Calculated properties

Ti$_5$WRu$_6$(001) in #71, 12.9 Å thick film / r²SCAN / work function φ 4.57 eV
double perovskite strontium aluminum tantalate in #225, tantalum-site iron (FeTa), on 1 of 4 sublattice sites / HSEsol / calculated max. energy gap near E$_F$ 2.350 eV / calculated E$_{gap}$ (HOMO-LUMO) 2.350 eV / net magnetic moment of the simulation cell (spin only) 3 μB / largest on-site spin moment 2.697 μB
Sr$_2$Pt$_6$BSb in #166, boron-site carbon (CB), on 1 of 4 sublattice sites / r²SCAN (remark: doubtful) / DOS within ~0.4 eV of E$_F$ 0.318 states/eV per atom
Ni5O8 in C2/m, neutral Ni vacancy (site 3 of 3), 26-atom cell / GGA-PBEsol (remark: not the ground state; doubtful: the moment doesn't fit the electron count, so bands are partly filled on this k-mesh) / DOS within ~0.4 eV of E$_F$ 0.472 states/eV per atom / spin polarization P close to the Fermi level 2.97 % / net magnetic moment of the simulation cell (spin only) 3.385 μB / largest on-site spin moment 1.019 μB
N$_5$S$_5$Cl in #15, nitrogen-site carbon (CN) (site 1 of 3), on 1 of 20 sublattice sites / DFT-LDA / net magnetic moment of the simulation cell (spin only) 0.993 μB / largest on-site spin moment 0.147 μB
La$_4$H$_8$BrCl$_3$ in #6 / BEEF-vdW / volume per atom 18.6 Å³ per atom
Zr2S3 in C2/m / HSE / calculated energy band gap 0.00 eV
CaCuAs in I41md, (110) surface, 5.8 Å film / DFT-LDA / ionization energy 4.02 eV
Cs2SeF4Cl2 in I4/m, (101) surface, 5.8 Å film / GGA-PBEsol / average nearest-neighbor distance 2.265 angstrom / slab thickness between the outermost nuclei 2.995 angstrom / shortest interatomic contact 1.916 angstrom
LiFeAl$_2$O$_6$ in #12, iron-site manganese (MnFe), on 1 of 5 sublattice sites / N12 (remark: not the ground state; doubtful: it includes the strain energy of another functional's geometry) / substitutional energy -1.10 eV
V$_2$Au$_3$ in #129 / r²SCAN (remark: doubtful) / volume per atom 16.2 Å³ per atom
Rh$_4$GaAl$_3$ in #123 / rMS-RPBEl / DOS within ~0.4 eV of E$_F$ 0.338 states/eV per atom
Mg2RuH6 in Fm-3m / HSE12 / calculated direct band gap 5.024 eV
α-PbO2-type tin(IV) oxide in #60, tin-site ruthenium (RuSn), on 1 of 8 sublattice sites / r²SCAN / lattice parameter along the a axis 4.694 angstrom / unit cell dimension b 5.721 angstrom / cell parameter along the c axis 5.242 angstrom / ⟨d$_{NN}$⟩ (dopant site, 6-fold coordination) 2.009 angstrom / relative variation of the volume per atom -1.121 %
NaLiCa$_2$In$_2$F$_{12}$ in #143 / r²SCAN (remark: doubtful) / hole effective mass m$_h$* harmonically averaged over directions 5.806 mₑ
Ta$_4$Cr, thin (100)-oriented layer, parent-cubic {210} orientation, thickness of about 7 Å, with replacement of the outermost tantalum by vanadium / GGA-PBEsol / average nearest-neighbor distance 2.573 angstrom / thickness t measured between outermost atomic centres 5.887 angstrom / d$_{NN}$ between a substituted site and the rest of the film 2.554 angstrom
Au$_3$Cu in #47 / r²SCAN / lattice parameter along the a axis 2.861 angstrom / unit cell dimension b 2.927 angstrom / cell parameter along the c axis 7.674 angstrom / ρ 16.91 g/cm^3 / average nearest-neighbor distance 2.723 angstrom / shortest interatomic contact 2.676 angstrom
Mo$_3$Rh$_5$ in #38, molybdenum-site tantalum (TaMo) (site 3 of 3), on 1 of 12 sublattice sites / vdW-DF2 / DOS within ~0.4 eV of E$_F$ 0.833 states/eV per atom
Pd$_6$Zn$_2$B, thin (111)-oriented layer, with a thickness of about 9 Å, orientation given in the ordered crystal's own axes / r²SCAN (remark: doubtful) / DOS within ~0.2 eV of E$_F$ 0.246 states/eV per atom
Cu$_7$Al$_6$ in #166, copper-site cobalt (CoCu) (12-fold site), on 1 of 28 sublattice sites / SOGGA (remark: doubtful: it includes the strain energy of another functional's geometry) / substitutional energy -0.42 eV
Y$_4$InSe$_3$ in #139, neutral hydrogen in an interstitial position (H$_\text{i}$), 32-atom cell, μ$_i$ = μ$_i$(pure element) / r²SCAN / E$_f$ 0.24 eV
SrMnAsO$_6$ in #149, neutral oxygen monovacancy (VO), 27 atoms/cell / r²SCAN / DOS within ~0.4 eV of E$_F$ 0.048 states/eV per atom / spin polarization P close to the Fermi level 99.62 % / net magnetic moment of the simulation cell (spin only) 8 μB / largest on-site spin moment 2.591 μB
Ru$_2$Si(001) in #12, 16.2 Å thick film / HSE (remark: doubtful: it includes the strain energy of another functional's geometry) / surface energy per unit area 2.52 J m-2
Au2Cu2Sn in I4mm, Cd substituting for Au (10-fold site), 1 in 10 / r2SCAN+SOC / substitutional energy 0.23 eV
CaCuBi in Pnma, (010) surface, 9.2 Å film / GGA-PBEsol / average nearest-neighbor distance 2.773 angstrom / slab thickness between the outermost nuclei 7.297 angstrom / shortest interatomic contact 2.697 angstrom
CsTaAsPO8 in Cm / r2SCAN+rVV10 / ΔH$_f$ -2.41 eV per atom
Nb$_4$ZnC$_2$P in #187 / r2SCAN+D3(BJ)-ATM / DOS within ~0.4 eV of E$_F$ 0.314 states/eV per atom
Mn$_2$Ga$_2$Si(0001) in #164, 5.0 Å thick film / GGA-PBEsol / total magnetic moment per atom 0.92 μ_B/atom
CuGeP$_2$ in #122 / optB88-vdW / DOS within ~0.2 eV of E$_F$ 0.493 states/eV per atom
AuAg$_4$(110) in #139, 4.1 Å thick film / PET-OMat-S (machine-learned potential) / surface energy per unit area 0.84 J m-2
SbTeSe in #12 / r²SCAN / ΔH$_f$ -0.15 eV per atom
Y$_2$Pt$_2$Bi in #127, neutral yttrium-on-platinum antisite defect (YPt), 30-atom cell, μ$_i$ = μ$_i$(pure element) / r²SCAN (remark: doubtful) / E$_f$ 2.79 eV